First-principles data

- reaction Ru(Me-amd)2(CO)2* → Ru(Me-amd)2(CO)* + CO* on Ru(0001) precovered with 4.4 C2H5 per nm², 1.59 nm² cell, Me-amd: N,N'-dimethylacetamidinate: harmonic transition-state theory on optB88-vdW//rev-vdW-DF2 (remark: the same calculation in rev-vdW-DF2 missed its lab check on clean surfaces' barriers; the barrier may be too high, as the path starts above the reactants' lowest state; the layer rearranges into a higher form than its reference, and a lower one may exist; the search may have missed a lower arrangement of the layer; may be too fast, as any rise to the separated fragments isn't counted) log10 of the reactive sticking probability at 300 °C, assuming no blocking by the layer 0.0